DFT results

the surface reaction HCOOH_ads → COOH_ads + H_ads on Rh(111) with 3.0 × 10¹⁴ cm⁻² of preadsorbed PF3 (1.01 nm² surface supercell) was studied in rev-vdW-DF2, where its transition-state C–H bond length for the bond being broken equals 1.17 Å, its magnitude of the imaginary vibrational wavenumber at the saddle point, slab kept rigid equals 105 1/cm, its q_ads(TS), net Bader charge equals -0.16 e and its zero-point energy contribution to the forward activation barrier equals -0.06 eV.
CH3CH2CH2CH* → CH3CH2CH2C* + H* on the Mo/Si-terminated (110) surface of tetragonal MoSi2 was studied in rev-vdW-DF2, where its transition-state C–H bond length for the bond being broken equals 1.58 Å, its magnitude of the imaginary vibrational wavenumber at the saddle point, slab kept rigid equals 814 1/cm, its q_ads(TS), net Bader charge equals -1.54 e and its zero-point energy contribution to the forward activation barrier equals -0.11 eV.